Q: What does MACE-MPA-0 (machine-learned potential) give for the (001) surface of stishovite (SiO2) in P42/mnm (4.0 Å film)?
A: The surface energy is 2.74 J/m².
Measurements on SiO2 (amorphous) find a mean surface energy of 0.26 J/m² (296 K, total surface energy, anhydrous, heat of solution).

Task: estimate the revPBE+D3(BJ) result for Al3GaP2N2 in Cmc21 (remark: doubtful: it includes the strain energy of another functional's geometry).
Answer: energy of mixing from Al3GaN4 and Al3GaP4 in the P63mc structure 155.4 meV/atom

Task: estimate the DFT-PBE result for a (111) slab of bcc tantalum metal (3.8 Å slab).
Answer: density of states within about 0.2 eV of the Fermi level 1.061 states/eV per atom

Q: What does DFT-PBE give for hcp Ru in P63/mmc?
A: The lattice constant a is 2.719 Å and the lattice constant c is 4.295 Å.
Experiment gives it a = 2.704, c = 4.282 Å (hcp, 298 K).

Q: What does DFT (LDA) give for a (0001) slab of potassium phosphide in P63/mmc (9.7 Å slab)?
A: The computed band gap is 0.29 eV.

Q: What does PW91 give for a (110) slab of zinc-blende Si0.5Ge0.5 in F-43m (H-terminated 9.8 Å slab)?
A: The electron affinity is 3.48 eV.

Q: What does DFT-PBEsol give for neutral antisite aluminum on the nickel sublattice in NiAl4 in C2/m (30-atom supercell)?
A: The mean outward shift of the defect site's first shell of neighbours is 0.066 Å and the largest shift of a host atom is 0.120 Å.

Task: estimate the DFT-r2SCAN result for YScInN3 in I4mm.
Answer: computed widest gap near the Fermi level 1.059 eV and computed gap between filled and empty levels 1.059 eV

Q: What does PBE+D3(BJ) give for a (110) slab of ZB gallium(III) arsenide (4.0 Å slab)?
A: The electron affinity is 3.67 eV.
As measured, it has an electron affinity of 4.07 eV (single crystal, (110) face, photoelectric threshold minus gap).

Task: estimate the DFT-r2SCAN result for the (010) surface of Hf2NbTi2C5 in Imm2 (4.5 Å film) (remark: doubtful).
Answer: density of states within about 0.2 eV of the Fermi level 0.300 states/eV per atom

Task: estimate the revPBE result for germanium replacing phosphorus (site 1 of 4) in ordered AlP0.8As0.2 in R3m (1 out of 12) (remark: doubtful: it includes the strain energy of another functional's geometry).
Answer: substitution energy 2.32 eV

Task: estimate the DFT-PBEsol result for a (11-20) slab of ordered CuGa0.5In0.5O2 in P-3m1 (6.3 Å slab).
Answer: computed smallest direct gap 0.570 eV

Task: estimate the DFT-PBEsol result for a film with its surfaces parallel to the (100) planes of tricopper silicide (with a thickness of about 7 Å).
Answer: lattice constant a 3.588 Å, lattice constant b 7.132 Å, mean distance to the nearest neighbour 2.424 Å and height between the outermost atoms 5.299 Å

Task: estimate the DFT-PBEsol result for the (110) surface of TlPbI3 in Cmcm (4.4 Å film).
Answer: surface energy 0.24 J/m²

Task: estimate the DFT (LDA) result for ordered GeS0.5Te0.125Se0.375 in Cm.
Answer: volume 21.1 Å³ per atom

Q: What does RPBE give for the (100) surface of HgMg4Te5 in I-4 (5.1 Å film)?
A: The ionization potential is 5.49 eV.